Computed values

At the B3PW91 level, trigonal Sr2CoZnO2S2 [P3m1, trigonal] shows a strong-absorption onset (α = 10 μm⁻¹) of 3.954 eV, a reflectance at 589 nm of 11.61 %, a RI at 589 nm of 2.034, a k at 589 nm of 0.000, a RI at 193 nm of 2.317 and a k at 193 nm of 0.321.

According to GGA-PBEsol, chalcopyrite CGSe has a strong-absorption onset (α = 10 μm⁻¹) of 1.494 eV, a reflectance at 589 nm of 33.66 %, a RI at 589 nm of 3.112, a k at 589 nm of 1.363, a RI at 193 nm of 2.045 and a k at 193 nm of 2.084. Measurements on it find a refractive index of 2.97 (single crystal, at 810 nm).

According to HSE06, In2Te3 [I41md] has a strong-absorption onset (α = 10 μm⁻¹) of 2.705 eV, a reflectance at 589 nm of 26.66 %, a RI at 589 nm of 3.132, a k at 589 nm of 0.096, a RI at 193 nm of 1.637 and a k at 193 nm of 2.121.

According to HSE06, cubic SrCa3Po4 [Pm-3m, cubic] (+1.5% biaxial strain in the (110) plane) has a strong-absorption onset (α = 10 μm⁻¹) of 3.188 eV, a reflectance at 589 nm of 22.61 %, a RI at 589 nm of 2.813, a k at 589 nm of 0.006, a RI at 193 nm of 1.889 and a k at 193 nm of 2.246.

At the rev-vdW-DF2 level, tetragonal antimony chloride oxide [P4/nmm, tetragonal] (on the lattice of SbOBr) shows a strong-absorption onset (α = 10 μm⁻¹) of 3.297 eV, a reflectance at 589 nm of 22.44 %, a RI at 589 nm of 2.800, a k at 589 nm of 0.000, a RI at 193 nm of 1.234 and a k at 193 nm of 1.889.

At the r²SCAN level, hexagonal antimony sesquioxide [P63mc, hexagonal] (at 12 GPa) shows a strong-absorption onset (α = 10 μm⁻¹) of 2.589 eV, a reflectance at 589 nm of 27.62 %, a RI at 589 nm of 3.180, a k at 589 nm of 0.319, a RI at 193 nm of 2.354 and a k at 193 nm of 1.910. Experimentally, Sb2O3 (phase not stated) at ambient pressure has a refractive index of 2.087.

At the r²SCAN level, tetragonal Ca4Zr3O10 [I4/mmm, tetragonal] shows a strong-absorption onset (α = 10 μm⁻¹) of 4.820 eV, a reflectance at 589 nm of 12.17 %, a RI at 589 nm of 2.071, a k at 589 nm of 0.000, a RI at 193 nm of 2.338 and a k at 193 nm of 1.528.

According to MS1, rhombohedral LaSiO [R-3m, rhombohedral] has a strong-absorption onset (α = 10 μm⁻¹) of 1.970 eV, a reflectance at 589 nm of 34.58 %, a RI at 589 nm of 3.684, a k at 589 nm of 0.766, a RI at 193 nm of 1.926 and a k at 193 nm of 1.744.

According to revPBE0, Tl6WO12 [R-3] (+6.75% shear strain between [11-20] and [0001]) has a strong-absorption onset (α = 10 μm⁻¹) of 3.389 eV, a reflectance at 589 nm of 18.28 %, a RI at 589 nm of 2.493, a k at 589 nm of 0.002, a RI at 193 nm of 1.913 and a k at 193 nm of 1.300.

At the HSE06 level, trigonal RbLiGeF6 [P312, trigonal] shows a strong-absorption onset (α = 10 μm⁻¹) of 9.523 eV, a reflectance at 589 nm of 2.090 %, a RI at 589 nm of 1.338, a k at 589 nm of 0.000, a RI at 193 nm of 1.390 and a k at 193 nm of 0.000.

At the r²SCAN level, monoclinic Cu3AgZn2Si2Te8 [C2, monoclinic] shows a strong-absorption onset (α = 10 μm⁻¹) of 1.492 eV, a reflectance at 589 nm of 30.16 %, a RI at 589 nm of 3.289, a k at 589 nm of 0.664, a RI at 193 nm of 1.696 and a k at 193 nm of 2.160.

At the DD-r2SCANH level, Ca2AlTaO6 [Fm-3m] shows a strong-absorption onset (α = 10 μm⁻¹) of 6.896 eV, a reflectance at 589 nm of 10.03 %, a RI at 589 nm of 1.927, a k at 589 nm of 0.000, a RI at 193 nm of 2.459 and a k at 193 nm of 0.022.